DFT results

We ran PBEsol on HSE06 geometries on N on Al's site in wurtzite AlN [P63mc] (charge +3, spin 1/2, about Cs symmetry, nucleus: Al with 4 N at 1.88 to 1.90 Å, 4.6 Å from the atom with the most spin, mean of 2 alike) (remark: the isotropic part lacks core polarization) and found that its isotropic hyperfine parameter a for ²⁷Al is 5.63 MHz and its ²⁷Al anisotropic hyperfine constant b (A∥ = a + 2b) is 1.62 MHz. When a V_Al center in theta-aluminium oxide (charge -2, spin 1/2, on the Al site with 4 O at a mean 1.77 Å, about Cs symmetry, nucleus: Al with 6 O at 1.85 to 2.02 Å, 1.9 Å from the atom with the most spin, mean of 2 alike) is calculated with r2SCAN on HSE06 geometries (remark: the isotropic part lacks core polarization), the isotropic hyperfine parameter a for ²⁷Al is -24.6 MHz and the ²⁷Al anisotropic hyperfine constant b (A∥ = a + 2b) is 1.02 MHz. When the V_Si–Al_Si complex in diamond cubic elemental silicon (charge -1, spin 1, about D3d symmetry, nucleus: Al with 6 Si at 2.74 to 2.76 Å, part of the defect, 2.74 Å from the atom with the most spin) is calculated with r2SCAN on HSE06 geometries (remark: the ground state is unsure; the isotropic part lacks core polarization), the isotropic hyperfine parameter a for ²⁷Al is -64.0 MHz and the ²⁷Al anisotropic hyperfine constant b (A∥ = a + 2b) is 0.58 MHz. We ran DD-PBE0 on HSE06 geometries on an Al_Sn center in rutile tin(IV) oxide [P4₂/mnm] (charge +1, spin 1, about C1 symmetry, nucleus: Al with 6 O at 1.84 to 2.10 Å, part of the defect, 2.09 Å from the atom with the most spin) (remark: the isotropic part lacks core polarization) and found that its isotropic hyperfine parameter a for ²⁷Al is -12.6 MHz and its ²⁷Al anisotropic hyperfine constant b (A∥ = a + 2b) is -0.47 MHz.